At the GGA-PBE level, a neutral missing germanium atom (v$_{Ge}$) (site 5 of 9) in trigonal ordered Ge$_{0.75}$Si$_{0.25}$ (space group P3m1, trigonal) (supercell of 36 atoms, under germanium-rich conditions) (remark: doubtful) shows a formation energy of 2.24 eV.
According to GGA-PBE, a neutral missing oxygen atom (v$_{O}$) (next to 2 Zr) in tetragonal ordered Hf$_{0.5}$Zr$_{0.5}$O$_2$ (space group P$\bar{4}$m2, tetragonal) (24-atom supercell at +2.4% equibiaxial strain parallel to (001), pure elements as reservoirs) has a formation energy of 5.92 eV.
According to DFT-LDA, a neutral P vacancy (site 3 of 3) in Ga8P3As3Sb2 (space group Pm) (32-atom cell, from the pure elements) (remark: doubtful: it includes the strain energy of another functional's geometry) has a formation energy of 3.00 eV.
According to r2SCAN+D3(BJ), a neutral missing aluminum atom (v$_{Al}$) in orthorhombic ordered Sc$_{0.5}$Al$_{0.5}$N (space group Pmmm, orthorhombic) (+1.6% equibiaxial strain in (100) ∥ cubic {110}, supercell size: 64 atoms, pure elemental reservoirs) (remark: doubtful: it includes the strain energy of another functional's geometry) has a formation energy of 5.98 eV.
According to PET-OMAD-S (machine-learned potential), a neutral Nb vacancy (next to 1 C and 5 N) in Nb5CN4 (space group I4/m) (30-atom cell, from the pure elements) has a formation energy of 1.38 eV.
According to GGA-PBEsol, a neutral missing nickel atom (v$_{Ni}$) in awaruite (FeNi$_3$) (supercell of 32 atoms, under nickel-rich conditions) has a formation energy of 1.87 eV.
At the DFT-LDA level, a neutral aluminum antisite on the indium site (Al$_{In}$) in trigonal Cu$_2$InAlO$_4$ (space group P$\bar{3}$m1, trigonal) (32 atoms per supercell, pure elements as reference) shows a formation energy of -4.57 eV.
At the vdW-DF-cx level, a neutral selenium antisite on the mercury site (Se$_{Hg}$) (next to 1 S and 3 Se) in trigonal Cd$_4$Hg$_2$SSe$_5$ (space group P3m1, trigonal) (36 atoms per supercell, pure elements as reference) (remark: doubtful: it includes the strain energy of another functional's geometry) shows a formation energy of 1.78 eV.
According to r2SCAN+D3(BJ), the neutral copper interstitial (Cu$_{i}$) in hexagonal tin monocarbide (space group P6$_3$mc, hexagonal) (supercell of 32 atoms, under carbon-rich conditions) (remark: doubtful: it includes the strain energy of another functional's geometry) has a formation energy of 3.82 eV.
According to DFT-LDA, a neutral missing germanium atom (v$_{Ge}$) (site 3 of 3) in trigonal Si$_2$CGe (space group P3m1, trigonal) (36 atoms per supercell, pure elements as reference) (remark: doubtful: it includes the strain energy of another functional's geometry) has a formation energy of -0.60 eV.
At the vdW-DF2 level, a neutral Si vacancy (site 1 of 2) in BaSrSi4 (space group I-4m2) (30-atom cell, from the pure elements) (remark: doubtful: it includes the strain energy of another functional's geometry) shows a formation energy of -0.08 eV.
According to PET-OMat-S (machine-learned potential), a neutral missing hafnium atom (v$_{Hf}$) (next to 3 C and 3 N) in trigonal Hf$_2$ZrCN$_2$ (space group P3m1, trigonal) (24 atoms per supercell, pure elements as reference) has a formation energy of 4.67 eV.
At the GGA-PBEsol level, a neutral missing nitrogen atom (v$_{N}$) (site 3 of 3) in hexagonal ordered Ta$_{0.2}$Nb$_{0.8}$N (space group P$\bar{6}$m2, hexagonal) (40 atoms per supercell, pure elements as reference) shows a formation energy of 4.89 eV.
According to GGA-PBEsol, a neutral Nb vacancy in Li2TaNbO6 (space group R3) (40-atom cell, from the pure elements) has a formation energy of 16.74 eV.
At the MACE-MPA-0 (machine-learned potential) level, a neutral selenium antisite on the sulfur site (Se$_{S}$) in trigonal HfSSe (space group P3m1, trigonal) (27 atoms per supercell, pure elements as reference) (remark: doubtful: it includes the strain energy of another functional's geometry) shows a formation energy of 0.38 eV.
According to GGA-PBEsol, a neutral Nb interstitial in Ta3NbO10 (space group Amm2) (28-atom cell, from the pure elements) has a formation energy of 2.65 eV.
At the PW91 level, a neutral Ta vacancy (site 1 of 2) in Ta2WMoP4 (space group Amm2) (24-atom cell, from the pure elements) (remark: doubtful: it includes the strain energy of another functional's geometry) shows a formation energy of 3.09 eV.
At the SevenNet-0 (machine-learned potential) level, a neutral In vacancy (next to 3 As and 1 Sb) in In3AsSb2 (space group P3m1) (24-atom cell, from the pure elements) shows a formation energy of 1.83 eV.
According to GGA-PBE, a neutral missing barium atom (v$_{Ba}$) in matlockite-type BaFBr (space group P4/nmm, tetragonal) (24 atoms per supercell, pure elements as reference) (remark: doubtful: it includes the strain energy of another functional's geometry) has a formation energy of 10.23 eV.
According to r²SCAN, a neutral missing tantalum atom (v$_{Ta}$) (site 1 of 2) in monoclinic Hf$_2$Ta$_3$C$_5$ (space group C2/m, monoclinic) (30 atoms per supercell, pure elements as reference) (remark: doubtful: it includes the strain energy of another functional's geometry) has a formation energy of 6.87 eV.
At the MACE-MPA-0 (machine-learned potential) level, a neutral phosphorus antisite on the arsenic site (P$_{As}$) in CuPt-ordered GaP$_{0.5}$As$_{0.5}$ (28 atoms per supercell, pure elements as reference) shows a formation energy of -0.20 eV.
According to GGA-PBEsol, a neutral Br-on-Cl antisite in a sheet of Ti2N2ClBr (24-atom cell, from the pure elements) (remark: doubtful: it includes the strain energy of another functional's geometry) has a formation energy of 0.31 eV.
According to SevenNet-l3i5 (machine-learned potential), a neutral missing germanium atom (v$_{Ge}$) (next to 1 Pd, 5 Pt and 2 Si) in monoclinic Pt$_3$PdGe$_2$Si$_2$ (space group Pm, monoclinic) (32 atoms per supercell, pure elements as reference) has a formation energy of 1.06 eV.
According to GGA-PBEsol, a neutral Al vacancy (site 1 of 3) in GaAlSb2 (space group Pm) (24-atom cell, from the pure elements) has a formation energy of 2.12 eV.
According to RPBE, the neutral lithium interstitial (Li$_{i}$) in 2H-carborundum (supercell of 36 atoms, under carbon-rich conditions) has a formation energy of 3.31 eV.
According to DFT-LDA, a neutral missing selenium atom (v$_{Se}$) (site 1 of 3) in trigonal ordered MoS$_{0.5}$Se$_{1.5}$ (space group P3m1, trigonal) (24 atoms per supercell, pure elements as reference) (remark: doubtful: it includes the strain energy of another functional's geometry) has a formation energy of 3.04 eV.
According to GGA-PBEsol, a neutral missing indium atom (v$_{In}$) in a sheet of ordered In$_{0.5}$Ga$_{0.5}$S (36 atoms per supercell, pure elements as reference) has a formation energy of 2.69 eV.
According to GGA-PBEsol, a neutral Ta vacancy in TaSi4C5 (space group P3m1) (40-atom cell, from the pure elements) has a formation energy of 3.62 eV.
At the GGA-PBEsol level, a neutral Cu-on-Zr antisite in ZrAgCu4 (space group F-43m) (24-atom cell, from the pure elements) shows a formation energy of 2.16 eV.
At the DFT-LDA level, a neutral N vacancy (next to 1 In, 3 Sc and 2 Y) in YSc2InN4 (space group I-4m2) (32-atom cell, from the pure elements) (remark: doubtful: it includes the strain energy of another functional's geometry) shows a formation energy of 3.84 eV.
According to PET-OMAD-S (machine-learned potential), a neutral missing titanium atom (v$_{Ti}$) in hexagonal titanium monoarsenide (space group P6$_3$/mmc, hexagonal) (supercell of 32 atoms, under arsenic-rich conditions) has a formation energy of 0.49 eV.
According to GGA-PBEsol, a neutral missing oxygen atom (v$_{O}$) in cubic strontium titanium oxide (40 atoms per supercell, pure elements as reference) has a formation energy of 5.37 eV.